Computed values

Calculations on AgBi2CuO2S2 (space group P-4m2) with r2SCAN yield a NN Bi–O separation of 2.32 Å, a NN Ag–S separation of 2.56 Å and a NN Cu–S separation of 2.56 Å. Calculations on LiPd2Pb (space group Fm-3m) with r2SCAN yield a NN Li–Pd separation of 2.78 Å and a NN Pd–Pb separation of 2.78 Å. Calculations on Ti3Ir2Ga (space group P4/mmm) with r2SCAN yield a NN Ti–Ir separation of 2.65 Å and a NN Ti–Ga separation of 2.87 Å. Calculations on CaAgSn2Te4 (space group P2/m) with r2SCAN+rVV10 yield a NN Ag–Te separation of 3.05 Å, a NN Sn–Te separation of 3.09 Å and a NN Ca–Te separation of 3.10 Å.